Calculated properties

We ran PBE0-D3(BJ) on the gas-phase reaction Al(SiH3)3 → Al(SiH3)2 + SiH3 (remark: not checked against measurements) and found that its reaction entropy at 298 K and 1 bar is 157 J/(mol K).

We ran ωB97X-D3(BJ) on the vapor-phase ligand metathesis of Sc(CH3)2Cl with Al(CH3)3 giving Sc(CH3)3 and Al(CH3)2Cl and found that its reaction entropy at 298 K and 1 bar is 13.9 J/(mol K) and its zero-point contribution to the reaction enthalpy is -4.2 kJ/mol.

We ran ωB97X-D3(BJ) on the gas-phase protolysis Nb(N(CH3)2)5 + HI → Nb(N(CH3)2)4I + HN(CH3)2 and found that its reaction entropy at 298 K and 1 bar is 51.5 J/(mol K) and its zero-point contribution to the reaction enthalpy is 13.9 kJ/mol.

When the gas-phase abstraction Rh(EtCp)(chd) + F → Rh(cyclo[C(CHCH3)CHCHCHCH])(chd) + HF (chd: 1,3-cyclohexadiene) is calculated with ωB97X-D3(BJ), the reaction entropy at 298 K and 1 bar is 35.0 J/(mol K) and the zero-point contribution to the reaction enthalpy is -13.9 kJ/mol.

We ran ωB97X-D3(BJ) on the gas-phase ligand exchange Rh(EtCp)(cod) + Al(CH3)3 → Rh(CH3)(cod) + Al(EtCp)(CH3)2 (cod: 1,5-cyclooctadiene) and found that its reaction entropy at 298 K and 1 bar is 22.9 J/(mol K) and its zero-point contribution to the reaction enthalpy is -0.5 kJ/mol.

We ran ωB97X-D3(BJ) on the gas-phase ligand exchange Co(Me-amd)2 + AlH3 → CoH(Me-amd) + AlH2(Me-amd) (Me-amd: N,N'-dimethylacetamidinate) and found that its reaction entropy at 298 K and 1 bar is 44.7 J/(mol K) and its zero-point contribution to the reaction enthalpy is 3.3 kJ/mol.

We ran ωB97X-D3(BJ) on the formation of PtH(GeH3)(CH3)2(CO)2 from Pt(CH3)2(CO)2 and GeH4 by gas-phase oxidative addition and found that its reaction entropy at 298 K and 1 bar is -141.8 J/(mol K) and its zero-point contribution to the reaction enthalpy is 8.1 kJ/mol.

We ran ωB97X-D3(BJ) on the gas-phase abstraction Ni(tmeda)Cl2 + OH → Ni(CH3N(CH2)CH2CH2N(CH3)CH3)Cl2 + H2O (tmeda: tetramethylethylenediamine) (remark: spin-contaminated) and found that its reaction entropy at 298 K and 1 bar is 5.6 J/(mol K) and its zero-point contribution to the reaction enthalpy is 0.5 kJ/mol.